Relaxed structures from a DFT study of these cases:
- C on O's site with added H near the interface of amorphous Al2O3 on bixbyite In2O3(001)
- C on O's site near the interface of amorphous Al2O3 on bixbyite In2O3(001)

They can include metastable forms and reference structures, such as a clean host or a free molecule. Learned potentials proposed many of the starting structures, and made any amorphous part.

A periodic cell (Al44CHIn48O137, net moment 1 μB), relaxed in r2SCAN:
231
Lattice="10.1571 0 0 0 10.1571 0 0 0 26.5713" pbc="T T T"
O 1.589 1.083 -0.001
O 6.577 4.022 0.124
O 1.966 4.537 0.199
O 3.874 9.417 0.335
In 2.654 7.721 0.915
In 0.098 4.944 1.02
In 7.886 2.67 1.137
In 7.587 7.71 1.134
In 0.208 9.791 1.067
In 5.271 0.538 1.25
In 2.715 2.803 1.176
In 5.289 5.391 1.165
O 9.311 1.209 2.097
O 1.182 6.41 2.131
O 6.302 9.069 2.125
O 4.2 4.007 2.227
O 3.984 6.761 2.297
O 1.714 9.126 2.409
O 3.649 1.321 2.529
O 8.761 4.124 2.476
O 6.748 6.293 2.495
O 9.06 8.625 2.464
O 6.497 1.712 2.628
O 1.38 3.61 2.643
In 7.819 0.095 3.311
In 2.646 5.224 3.29
In 0.475 7.736 3.638
In 5.493 7.724 3.631
In 4.906 2.658 3.746
In 9.982 2.664 3.656
In 2.651 0.137 3.965
In 7.776 5.207 4.025
O 3.992 8.699 4.742
O 1.341 1.692 4.814
O 6.429 3.667 4.816
O 9.092 6.789 4.787
O 6.773 9.171 4.837
O 8.735 1.255 4.855
O 3.646 4.133 4.9
O 1.728 6.338 4.874
O 9.201 4.016 5.246
O 6.299 6.425 5.222
O 1.241 9.095 5.203
O 4.085 1.32 5.266
In 0.143 0.486 6.2
In 2.676 2.699 6.203
In 7.77 2.683 6.2
In 5.207 4.892 6.226
In 0.15 5.57 6.199
In 2.66 7.766 6.206
In 7.736 7.767 6.179
In 5.218 9.948 6.178
O 9.16 9.112 7.147
O 6.325 1.35 7.16
O 1.263 4.044 7.197
O 4.092 6.434 7.224
O 6.792 4.113 7.544
O 8.718 6.35 7.528
O 3.634 9.201 7.531
O 1.706 1.282 7.555
O 9.103 1.722 7.629
O 1.329 6.802 7.647
O 6.398 8.74 7.611
O 4.015 3.662 7.668
In 7.734 0.166 8.376
In 2.679 5.242 8.43
In 0.486 2.705 8.735
In 5.574 2.69 8.747
In 4.853 7.81 8.748
In 9.911 7.779 8.722
In 2.676 0.186 9.074
In 7.767 5.239 9.062
O 6.402 6.821 9.82
O 1.289 8.784 9.803
O 6.789 1.283 9.941
O 4.015 1.744 9.899
O 9.108 3.663 9.858
O 8.689 9.212 9.904
O 1.695 4.154 9.976
O 3.641 6.382 10.026
O 1.245 1.383 10.321
O 6.374 4.052 10.286
O 9.155 6.441 10.319
O 4.056 9.153 10.318
In 5.287 5.582 11.242
In 2.573 7.823 11.205
In 0.076 10.024 11.239
In 5.18 0.549 11.328
In 2.679 2.72 11.299
In 7.79 2.719 11.278
In 0.096 4.878 11.293
In 7.684 7.812 11.27
O 4.096 4.147 12.164
O 6.292 9.18 12.242
O 1.185 6.422 12.323
O 9.206 1.403 12.377
O 6.425 1.854 12.641
O 6.689 6.422 12.631
O 9.069 8.775 12.588
O 1.607 9.208 12.561
O 1.317 3.618 12.735
O 8.729 4.142 12.656
O 3.628 1.409 12.763
O 3.784 7.046 12.873
In 7.715 0.185 13.4
In 2.618 5.206 13.412
H 3.437 7.608 13.605
In 0.352 7.769 13.766
In 4.946 2.783 13.868
In 10.016 2.733 13.998
In 2.571 0.064 14.136
In 5.63 7.853 14.096
In 7.88 5.323 14.176
O 3.801 4.257 14.809
O 8.937 6.985 14.896
O 7.173 9.054 14.894
O 6.756 3.584 15.111
C 4.103 9.09 15.09
O 8.766 1.213 15.206
O 5.774 1.291 15.234
O 1.245 1.452 15.179
O 2.145 6.338 15.224
O 6.157 6.138 15.266
O 9.413 4.22 15.372
O 1.03 8.923 15.401
Al 7.271 2.001 15.812
Al 8.107 8.13 15.991
Al 0.057 0.211 16.142
Al 4.691 0.367 16.287
Al 6.081 4.754 16.299
Al 3.126 5.011 16.302
O 1.653 3.976 16.488
Al 1.72 7.39 16.641
Al 0.093 4.837 16.794
O 3.603 1.645 16.887
Al 1.93 2.218 16.885
O 9.172 9.133 16.995
O 4.657 4.21 17.152
O 0.179 6.576 17.251
O 7.09 7.642 17.337
O 7.533 4.9 17.395
O 0.637 1.146 17.587
O 7.369 2.098 17.574
O 3.001 6.282 17.588
O 5.698 10 17.597
O 1.488 8.621 17.963
Al 8.047 3.509 18.447
O 9.798 4.027 18.418
Al 7.538 6.343 18.398
Al 9.903 8.169 18.39
Al 4.103 3.107 18.464
Al 5.905 8.413 18.504
O 2.333 2.904 18.636
Al 6.578 0.861 18.763
O 4.212 8.186 18.969
O 6.028 6.521 19.248
Al 0.766 0.765 19.332
Al 3.74 6.375 19.291
Al 2.615 8.78 19.294
O 5.049 1.842 19.431
O 8.83 6.993 19.452
Al 1.053 3.652 19.566
O 6.889 9.4 19.6
O 6.939 3.924 19.717
O 4.208 4.54 19.652
O 9.796 9.542 19.675
O 2.465 0.305 19.784
O 7.727 1.452 20.067
O 2.147 7.288 20.103
O 0.249 2.209 20.256
Al 5.901 5.266 20.561
O 1.828 4.77 20.691
Al 8.255 9.864 20.694
Al 3.958 1.029 20.791
Al 6.483 2.57 20.916
O 4.346 6.326 21.164
Al 8.495 6.826 21.252
O 3.094 2.434 21.546
Al 3.623 4.231 21.472
Al 1.54 6.364 21.463
Al 9.303 2.289 21.688
O 7.242 5.721 21.689
O 5.564 1.206 21.759
O 5.439 3.934 21.77
O 7.876 8.406 21.824
O 3.746 9.478 21.77
O 9.992 6.178 21.968
O 9.153 0.55 22.08
O 7.776 2.994 22.098
Al 4.014 7.716 22.198
O 0.229 3.396 22.613
O 2.368 7.317 22.754
Al 1.926 2.807 22.945
O 1.486 0.931 22.96
Al 6.9 4.247 23.065
O 2.848 4.452 23.104
Al 2.937 10.13 23.193
Al 0.01 0.044 23.427
Al 9.948 4.984 23.38
Al 6.932 8.304 23.365
Al 5.722 1.179 23.499
O 5.214 7.747 23.51
O 0.11 8.528 23.94
O 6.888 10.016 24.014
O 4.099 0.894 24.132
O 8.415 4.693 24.127
O 6.158 2.729 24.167
O 6.096 5.387 24.159
O 7.942 7.366 24.435
O 0.888 5.84 24.5
Al 1.749 7.635 24.488
O 2.504 9.287 24.627
O 1.721 2.994 24.719
O 9.493 1.006 24.813
Al 4.854 6.378 24.904
Al 2.437 4.778 25.029
Al 7.484 5.774 25.257
O 3.149 6.776 25.349
Al 7.919 0.329 25.401
Al 9.445 7.751 25.392
Al 0.469 2.177 25.621
Al 5.339 3.23 25.634
O 4.226 4.609 25.601
Al 3.22 0.418 25.745
O 6.053 6.752 26.282
O 0.881 8.029 26.308
O 8.609 9.119 26.32
O 4.242 1.962 26.438
O 6.934 1.167 26.527
O 8.803 6.314 26.524
O 9.595 3.182 26.567

A periodic cell (Al44CHIn48O137, charge +1), relaxed in r2SCAN:
231
Lattice="10.1571 0 0 0 10.1571 0 0 0 26.5713" pbc="T T T"
O 6.515 4.073 0.086
O 1.964 4.53 0.268
O 3.888 9.483 0.342
In 2.686 7.779 0.944
In 7.884 2.717 1.1
In 0.09 4.985 1.065
In 7.606 7.766 1.139
In 0.219 9.834 1.052
In 5.3 0.584 1.238
In 2.715 2.801 1.226
In 5.347 5.45 1.244
O 9.327 1.254 2.072
O 1.214 6.449 2.131
O 6.32 9.112 2.129
O 4.221 4.041 2.215
O 4.018 6.806 2.334
O 1.735 9.182 2.401
O 3.683 1.353 2.537
O 8.758 4.144 2.468
O 6.803 6.344 2.514
O 9.087 8.669 2.461
O 6.524 1.758 2.61
O 1.394 3.645 2.679
In 7.846 0.136 3.302
In 2.676 5.255 3.297
In 0.506 7.777 3.633
In 4.944 2.692 3.745
In 10 2.677 3.657
In 5.543 7.766 3.656
In 2.694 0.163 3.97
In 7.821 5.234 4.04
O 4.04 8.741 4.744
O 1.382 1.712 4.815
O 6.475 3.686 4.816
O 9.141 6.813 4.781
O 6.827 9.2 4.841
O 8.774 1.273 4.852
O 3.69 4.154 4.895
O 1.766 6.367 4.866
O 9.242 4.036 5.242
O 6.357 6.449 5.228
O 1.292 9.116 5.197
O 4.139 1.346 5.266
In 0.197 0.505 6.193
In 2.726 2.714 6.199
In 7.817 2.699 6.201
In 5.262 4.904 6.218
In 0.203 5.586 6.186
In 2.72 7.785 6.186
In 7.799 7.786 6.183
In 5.276 9.979 6.182
O 9.234 9.125 7.146
O 6.383 1.369 7.178
O 1.311 4.055 7.19
O 4.149 6.448 7.177
O 6.848 4.125 7.545
O 8.79 6.365 7.526
O 3.701 9.209 7.526
O 1.768 1.286 7.563
O 9.161 1.737 7.622
O 1.401 6.819 7.623
O 6.47 8.766 7.609
O 4.072 3.669 7.662
In 7.811 0.177 8.371
In 2.736 5.251 8.399
In 0.549 2.706 8.728
In 4.928 7.799 8.71
In 10.026 7.795 8.702
In 5.63 2.712 8.752
In 2.756 0.18 9.07
In 7.848 5.227 9.052
O 6.49 6.812 9.777
O 6.866 1.286 9.949
O 4.088 1.744 9.915
O 9.179 3.649 9.871
O 3.705 6.384 9.941
O 1.413 8.758 9.857
O 8.816 9.234 9.889
O 1.77 4.144 9.963
O 1.322 1.373 10.324
O 6.44 4.053 10.305
O 9.289 6.423 10.279
O 4.166 9.159 10.305
In 5.323 5.621 11.217
In 7.843 7.781 11.169
In 0.222 9.991 11.246
In 5.274 0.537 11.295
In 2.723 2.715 11.291
In 7.845 2.699 11.279
In 0.201 4.875 11.283
In 2.76 7.816 11.257
O 4.191 4.083 12.137
O 6.435 9.139 12.128
O 1.315 6.431 12.316
O 9.302 1.367 12.38
O 6.913 6.379 12.52
O 8.806 4.099 12.637
O 9.232 8.716 12.563
O 1.775 9.183 12.643
O 6.498 1.772 12.697
O 1.403 3.656 12.749
O 4.114 6.903 12.676
O 3.654 1.374 12.78
In 7.863 0.067 13.326
In 2.793 5.303 13.371
In 4.927 2.805 13.745
In 0.5 7.731 13.796
In 5.713 7.764 13.759
In 10.061 2.737 13.946
In 7.944 5.322 14.099
In 2.631 0.089 14.192
O 3.763 4.215 14.816
O 7.202 8.89 14.782
O 9.033 6.938 14.865
C 4.625 9.627 14.93
O 6.167 5.978 15.101
O 5.54 0.78 15.18
O 8.71 1.062 15.203
O 1.219 1.441 15.18
O 6.496 3.226 15.195
O 2.206 6.395 15.246
O 9.244 4.104 15.347
O 1.159 8.949 15.439
H 4.935 8.915 15.717
Al 7.155 1.69 15.79
Al 8.108 8.025 15.961
Al 0.038 0.156 16.131
Al 5.991 4.635 16.212
Al 3.031 4.976 16.294
O 1.51 3.976 16.391
Al 4.479 0.484 16.615
Al 10.088 4.778 16.743
Al 1.62 7.275 16.731
O 3.513 1.821 16.903
Al 1.789 2.267 16.877
O 9.169 9.056 16.954
O 4.566 4.256 17.159
O 0.034 6.504 17.207
O 7.424 4.818 17.341
O 7.04 7.58 17.304
O 7.205 1.922 17.547
O 0.594 1.099 17.574
O 2.745 6.13 17.676
O 5.484 9.882 17.742
O 1.436 8.508 18.049
O 9.651 3.929 18.331
Al 7.9 3.399 18.38
Al 7.573 6.278 18.359
Al 9.838 8.164 18.435
Al 4.011 3.136 18.465
O 2.224 2.933 18.587
Al 5.832 8.227 18.634
Al 6.47 0.77 18.844
O 4.099 7.982 18.988
Al 0.723 0.761 19.333
O 6.176 6.541 19.345
O 4.943 1.812 19.404
Al 3.266 6.18 19.432
Al 2.569 8.724 19.402
Al 0.921 3.683 19.477
O 8.853 6.951 19.451
O 6.84 9.332 19.625
O 6.863 3.872 19.689
O 4.179 4.507 19.655
O 9.73 9.558 19.659
O 2.429 0.298 19.754
O 7.656 1.417 20.07
O 0.198 2.221 20.231
O 1.771 4.951 20.32
O 2.058 7.356 20.348
Al 5.884 5.283 20.56
Al 8.221 9.821 20.715
Al 3.9 1.03 20.799
Al 6.442 2.572 20.931
O 4.26 6.263 21.19
Al 8.522 6.772 21.267
Al 3.656 4.224 21.431
O 3.061 2.475 21.542
O 5.511 1.216 21.749
Al 9.236 2.272 21.66
O 7.256 5.663 21.699
Al 1.615 6.197 21.697
O 5.412 3.94 21.784
O 7.882 8.36 21.83
O 3.698 9.497 21.762
O 10.001 6.126 22.04
O 9.132 0.537 22.069
O 7.723 2.969 22.103
Al 3.971 7.717 22.19
O 0.132 3.395 22.569
O 2.49 4.681 22.727
O 1.47 0.968 22.946
Al 1.819 2.859 22.855
O 2.391 7.362 22.893
Al 6.899 4.258 23.079
Al 2.914 10.147 23.212
Al -0.001 0.067 23.429
Al 9.918 4.966 23.441
Al 6.925 8.294 23.372
Al 5.718 1.188 23.494
O 5.196 7.758 23.487
O 0.096 8.56 23.962
O 6.892 10.027 23.996
O 4.096 0.913 24.125
O 6.141 2.744 24.155
O 8.389 4.67 24.177
O 6.093 5.416 24.157
O 7.929 7.364 24.454
O 1.689 3.132 24.629
O 0.841 5.868 24.58
Al 1.742 7.718 24.57
O 2.467 9.37 24.677
O 9.498 1.057 24.804
Al 4.815 6.384 24.894
Al 2.329 4.868 25.148
O 4.112 4.608 25.333
Al 7.453 5.777 25.289
Al 7.925 0.359 25.384
Al 9.431 7.763 25.401
O 3.126 6.831 25.46
Al 0.48 2.252 25.591
Al 5.274 3.293 25.576
Al 3.232 0.486 25.756
O 6.008 6.758 26.288
O 0.866 8.072 26.333
O 8.604 9.151 26.309
O 4.234 2.024 26.43
O 1.603 1.177 26.547
O 6.947 1.201 26.512
O 9.6 3.248 26.547
O 8.783 6.339 26.551

A periodic cell (Al44CHIn48O137, charge +1), relaxed in r2SCAN:
231
Lattice="10.1571 0 0 0 10.1571 0 0 0 26.5713" pbc="T T T"
O 6.512 4.054 0.114
O 1.972 4.542 0.269
O 3.885 9.483 0.35
In 2.684 7.778 0.94
In 7.885 2.708 1.105
In 0.09 4.98 1.063
In 7.6 7.761 1.133
In 0.218 9.837 1.054
In 5.297 0.585 1.241
In 2.712 2.804 1.222
In 5.338 5.442 1.236
O 9.32 1.248 2.082
O 1.201 6.446 2.141
O 6.311 9.106 2.128
O 4.208 4.044 2.228
O 4.005 6.801 2.33
O 1.722 9.175 2.409
O 3.669 1.349 2.542
O 8.75 4.143 2.473
O 6.787 6.344 2.517
O 9.074 8.666 2.465
O 6.513 1.753 2.62
O 1.383 3.64 2.678
In 7.829 0.128 3.301
In 2.659 5.255 3.298
In 0.483 7.771 3.636
In 5.515 7.765 3.647
In 4.921 2.685 3.748
In 9.982 2.678 3.655
In 2.667 0.16 3.972
In 7.792 5.228 4.038
O 1.35 1.706 4.817
O 6.443 3.688 4.819
O 9.11 6.809 4.789
O 4.005 8.724 4.756
O 6.792 9.197 4.842
O 8.746 1.269 4.854
O 3.66 4.153 4.905
O 1.74 6.36 4.88
O 9.212 4.031 5.247
O 6.311 6.445 5.232
O 1.257 9.11 5.206
O 4.102 1.342 5.273
In 0.154 0.497 6.193
In 2.686 2.713 6.197
In 7.782 2.693 6.193
In 5.219 4.907 6.225
In 0.168 5.582 6.189
In 2.674 7.779 6.205
In 7.752 7.781 6.176
In 5.23 9.963 6.178
O 9.18 9.119 7.149
O 6.342 1.356 7.16
O 1.271 4.052 7.197
O 4.102 6.441 7.232
O 6.801 4.114 7.539
O 8.736 6.354 7.527
O 3.65 9.206 7.54
O 1.718 1.288 7.557
O 9.111 1.727 7.626
O 6.413 8.747 7.614
O 4.023 3.67 7.673
O 1.347 6.81 7.651
In 7.752 0.165 8.363
In 2.687 5.246 8.421
In 0.498 2.704 8.722
In 5.58 2.681 8.727
In 4.869 7.811 8.741
In 9.928 7.777 8.711
In 7.791 5.224 9.044
In 2.682 0.178 9.068
O 6.415 6.799 9.803
O 1.301 8.771 9.82
O 6.797 1.261 9.939
O 4.028 1.732 9.895
O 9.121 3.65 9.856
O 8.698 9.202 9.901
O 1.707 4.154 9.974
O 3.651 6.374 10.039
O 1.252 1.373 10.32
O 6.39 4.022 10.272
O 9.176 6.43 10.318
O 4.064 9.14 10.328
In 5.294 5.54 11.196
In 2.592 7.809 11.212
In 7.704 7.788 11.238
In 0.086 10.009 11.224
In 5.2 0.532 11.303
In 2.686 2.712 11.273
In 7.796 2.691 11.261
In 0.106 4.867 11.286
O 4.108 4.127 12.162
O 6.291 9.14 12.236
O 9.207 1.374 12.37
O 1.21 6.403 12.353
O 6.434 1.816 12.648
O 8.722 4.118 12.634
O 6.695 6.381 12.593
O 9.08 8.756 12.579
O 1.621 9.188 12.575
O 3.635 1.393 12.748
O 1.312 3.589 12.72
O 3.809 7.037 12.919
In 7.725 0.14 13.389
In 2.62 5.155 13.408
H 3.342 7.464 13.663
In 4.944 2.764 13.849
In 0.356 7.766 13.774
In 9.988 2.708 13.964
In 5.668 7.777 13.999
In 2.542 0.122 14.096
In 7.866 5.286 14.151
O 3.747 4.177 14.81
O 8.915 6.973 14.851
O 7.137 9.005 14.886
C 4.212 9.213 14.997
O 6.696 3.506 15.123
O 5.716 1.175 15.214
O 8.739 1.163 15.197
O 1.213 1.434 15.15
O 6.137 6.089 15.231
O 2.274 6.385 15.241
O 9.346 4.177 15.331
O 1.113 8.912 15.411
Al 7.23 1.921 15.803
Al 8.086 8.088 15.993
Al 0.058 0.181 16.131
Al 6.073 4.726 16.303
Al 3.094 4.961 16.309
Al 4.671 0.369 16.396
O 1.587 3.948 16.414
Al 1.668 7.286 16.71
Al 0.018 4.779 16.758
O 3.568 1.63 16.851
Al 1.904 2.21 16.859
O 9.191 9.092 16.961
O 4.63 4.199 17.134
O 0.092 6.517 17.177
O 7.51 4.868 17.398
O 7.098 7.602 17.355
O 0.646 1.107 17.566
O 7.295 2.036 17.563
O 2.816 6.136 17.667
O 5.624 9.91 17.679
O 1.481 8.521 18.025
Al 7.995 3.446 18.441
O 9.745 3.955 18.354
Al 7.628 6.319 18.413
Al 9.888 8.182 18.425
Al 4.101 3.106 18.467
O 2.327 2.896 18.573
Al 5.884 8.286 18.616
Al 6.541 0.808 18.802
O 4.156 8.007 18.977
Al 0.778 0.761 19.324
O 5.024 1.822 19.419
Al 3.36 6.204 19.418
O 6.224 6.58 19.382
Al 2.618 8.732 19.373
Al 1.025 3.66 19.467
O 8.927 6.971 19.468
O 4.255 4.515 19.634
O 6.87 9.378 19.645
O 6.931 3.911 19.726
O 9.777 9.569 19.653
O 2.475 0.293 19.766
O 7.727 1.455 20.061
O 0.266 2.222 20.226
O 1.866 4.919 20.339
O 2.107 7.348 20.315
Al 5.932 5.301 20.579
Al 8.263 9.837 20.71
Al 3.95 1.028 20.797
Al 6.476 2.579 20.93
O 4.296 6.271 21.186
Al 8.569 6.786 21.28
Al 3.679 4.231 21.409
O 3.1 2.474 21.538
Al 9.265 2.28 21.632
O 7.299 5.683 21.728
Al 1.664 6.199 21.677
O 5.553 1.221 21.755
O 5.442 3.951 21.789
O 7.926 8.373 21.833
O 3.745 9.502 21.772
O 10.052 6.127 22.029
O 9.17 0.548 22.063
O 7.755 2.967 22.116
Al 4.007 7.725 22.187
O 0.166 3.4 22.554
O 2.537 4.68 22.746
Al 1.853 2.865 22.852
O 2.42 7.368 22.877
O 1.501 0.976 22.957
Al 6.93 4.255 23.085
Al 2.945 10.154 23.21
Al 0.025 0.077 23.427
Al 9.954 4.968 23.429
Al 6.955 8.298 23.363
Al 5.745 1.191 23.498
O 5.229 7.75 23.487
O 0.12 8.567 23.963
O 6.914 10.026 23.997
O 4.122 0.918 24.133
O 6.168 2.743 24.169
O 8.426 4.676 24.179
O 6.119 5.407 24.171
O 7.955 7.372 24.453
O 1.698 3.141 24.632
O 0.863 5.882 24.577
Al 1.764 7.717 24.553
O 2.492 9.367 24.671
O 9.512 1.057 24.805
Al 4.839 6.385 24.893
Al 2.35 4.875 25.144
Al 7.486 5.788 25.278
Al 7.94 0.358 25.386
O 4.133 4.612 25.358
Al 9.456 7.767 25.4
O 3.147 6.832 25.451
Al 0.488 2.256 25.587
Al 5.288 3.287 25.583
Al 3.241 0.484 25.755
O 6.029 6.757 26.293
O 0.884 8.078 26.335
O 8.62 9.15 26.313
O 4.239 2.022 26.437
O 1.609 1.177 26.546
O 6.957 1.186 26.521
O 9.608 3.239 26.558
O 8.799 6.341 26.553

A periodic cell (Al44CHIn48O137, charge +1), relaxed in r2SCAN:
231
Lattice="10.1571 0 0 0 10.1571 0 0 0 26.5713" pbc="T T T"
O 6.506 4.081 0.106
O 1.962 4.552 0.278
O 3.88 9.501 0.346
In 2.676 7.799 0.95
In 7.876 2.729 1.107
In 0.081 4.996 1.074
In 7.595 7.781 1.139
In 0.209 9.857 1.059
In 5.29 0.602 1.242
In 2.704 2.816 1.232
In 5.335 5.462 1.245
O 9.311 1.269 2.08
O 1.196 6.466 2.136
O 6.305 9.124 2.129
O 4.204 4.058 2.224
O 4.001 6.817 2.333
O 1.716 9.194 2.405
O 3.662 1.363 2.54
O 8.74 4.161 2.474
O 6.785 6.362 2.517
O 9.069 8.686 2.465
O 6.505 1.771 2.617
O 1.371 3.658 2.68
In 7.821 0.147 3.308
In 2.653 5.269 3.3
In 0.474 7.786 3.638
In 9.974 2.695 3.664
In 5.514 7.782 3.655
In 4.915 2.7 3.751
In 2.661 0.176 3.975
In 7.786 5.246 4.044
O 4 8.745 4.747
O 1.344 1.72 4.817
O 6.438 3.701 4.818
O 9.102 6.827 4.791
O 6.788 9.213 4.845
O 8.739 1.287 4.855
O 3.651 4.16 4.899
O 1.726 6.371 4.871
O 9.203 4.047 5.249
O 6.312 6.459 5.229
O 1.249 9.126 5.199
O 4.096 1.355 5.27
In 0.149 0.509 6.196
In 2.682 2.721 6.203
In 7.773 2.71 6.203
In 5.215 4.918 6.221
In 0.156 5.599 6.195
In 2.669 7.791 6.191
In 7.749 7.795 6.188
In 5.224 9.981 6.185
O 6.334 1.376 7.166
O 1.261 4.062 7.194
O 4.095 6.455 7.188
O 9.181 9.132 7.156
O 6.795 4.135 7.543
O 8.728 6.371 7.539
O 3.64 9.213 7.528
O 1.711 1.293 7.559
O 9.106 1.741 7.625
O 1.337 6.828 7.631
O 6.405 8.764 7.614
O 4.018 3.682 7.664
In 7.747 0.18 8.365
In 2.677 5.258 8.404
In 0.49 2.717 8.724
In 5.576 2.717 8.741
In 4.855 7.806 8.725
In 9.943 7.788 8.723
In 2.669 0.16 9.066
In 7.772 5.249 9.063
O 6.407 6.828 9.809
O 6.801 1.29 9.935
O 4.024 1.723 9.87
O 9.117 3.669 9.857
O 1.319 8.75 9.868
O 8.704 9.218 9.9
O 1.708 4.156 9.976
O 3.626 6.384 9.957
O 1.244 1.369 10.312
O 6.375 4.069 10.292
O 9.192 6.445 10.322
O 4.069 9.15 10.316
In 5.252 5.617 11.24
In 7.71 7.798 11.23
In 0.087 10.013 11.227
In 5.207 0.539 11.275
In 2.686 2.686 11.25
In 7.787 2.72 11.262
In 0.118 4.881 11.285
In 2.666 7.807 11.277
O 4.167 4.018 12.122
O 6.271 9.136 12.21
O 9.2 1.376 12.371
O 1.21 6.405 12.409
O 6.442 1.809 12.645
O 8.753 4.115 12.637
O 6.795 6.375 12.589
O 9.064 8.784 12.588
O 1.611 9.196 12.605
O 3.645 1.377 12.742
O 1.35 3.592 12.716
O 3.989 6.838 12.691
In 2.734 5.161 13.266
In 7.689 0.134 13.386
In 4.954 2.772 13.828
In 0.337 7.806 13.764
In 9.997 2.71 13.928
In 5.563 7.722 13.896
In 2.575 0.128 14.084
In 7.886 5.311 14.136
O 3.781 4.267 14.791
O 8.912 7.01 14.858
H 3.073 7.125 14.891
O 7.019 8.982 14.852
C 4.163 9.161 15.045
O 1.207 1.418 15.146
O 6.708 3.523 15.106
O 8.729 1.141 15.199
O 5.716 1.21 15.225
O 6.143 6.114 15.233
O 2.389 6.52 15.234
O 9.346 4.158 15.321
O 1.144 8.871 15.481
Al 7.237 1.94 15.796
Al 8.01 8.103 15.962
Al 0.046 0.188 16.126
Al 6.086 4.737 16.28
Al 3.15 4.919 16.346
Al 4.669 0.376 16.378
O 1.611 3.978 16.37
Al 0.013 4.762 16.74
O 3.556 1.635 16.841
Al 1.894 2.213 16.837
Al 1.629 7.35 16.786
O 9.155 9.096 16.936
O 4.654 4.183 17.138
O 0.121 6.482 17.124
O 7.509 4.889 17.394
O 7.075 7.63 17.363
O 0.634 1.117 17.563
O 7.292 2.054 17.561
O 2.825 6.16 17.641
O 5.614 9.932 17.677
O 1.419 8.536 18.107
O 9.741 3.952 18.334
Al 7.984 3.464 18.435
Al 7.604 6.34 18.408
O 2.312 2.925 18.546
Al 4.093 3.105 18.474
Al 9.812 8.266 18.451
Al 5.858 8.311 18.615
Al 6.528 0.827 18.798
O 4.127 8.034 18.975
Al 0.76 0.793 19.326
O 5.009 1.832 19.423
Al 3.337 6.216 19.425
O 6.201 6.599 19.378
Al 2.602 8.759 19.423
Al 1.014 3.684 19.456
O 8.91 7.001 19.456
O 4.236 4.525 19.629
O 6.922 3.932 19.721
O 6.845 9.399 19.652
O 9.729 9.628 19.662
O 2.453 0.327 19.778
O 7.704 1.476 20.064
O 0.256 2.254 20.228
O 1.844 4.96 20.304
O 2.116 7.368 20.352
Al 5.927 5.324 20.581
Al 8.224 9.877 20.73
Al 3.944 1.046 20.807
Al 6.471 2.601 20.933
O 4.294 6.281 21.186
Al 8.561 6.813 21.283
Al 3.683 4.247 21.408
O 3.094 2.495 21.536
Al 9.262 2.308 21.643
O 7.293 5.707 21.722
Al 1.657 6.205 21.692
O 5.547 1.24 21.76
O 5.439 3.969 21.786
O 7.912 8.398 21.836
O 3.728 9.517 21.766
O 10.041 6.147 22.03
O 9.153 0.578 22.073
O 7.749 2.995 22.114
Al 3.994 7.736 22.188
O 0.158 3.424 22.561
O 2.518 4.701 22.713
Al 1.845 2.886 22.852
O 2.415 7.38 22.892
O 1.492 0.996 22.95
Al 6.921 4.276 23.091
Al 2.933 0.012 23.21
Al 0.015 0.098 23.432
Al 9.941 4.989 23.437
Al 6.942 8.318 23.37
Al 5.736 1.211 23.504
O 5.215 7.774 23.487
O 0.108 8.587 23.961
O 6.906 10.047 24
O 4.111 0.936 24.128
O 6.156 2.767 24.166
O 8.413 4.697 24.183
O 6.109 5.433 24.166
O 7.944 7.389 24.454
O 1.695 3.164 24.629
O 0.859 5.895 24.577
Al 1.754 7.737 24.565
O 2.479 9.389 24.672
O 9.507 1.08 24.807
Al 4.827 6.402 24.897
Al 2.339 4.897 25.163
O 4.12 4.629 25.342
Al 7.471 5.806 25.287
Al 7.934 0.381 25.389
Al 9.443 7.79 25.404
O 3.136 6.849 25.463
Al 0.484 2.28 25.59
Al 5.277 3.307 25.584
Al 3.233 0.505 25.757
O 6.018 6.775 26.293
O 0.874 8.096 26.331
O 8.61 9.172 26.314
O 4.231 2.042 26.434
O 1.602 1.198 26.546
O 6.945 1.214 26.516
O 9.598 3.263 26.554
O 8.789 6.362 26.554
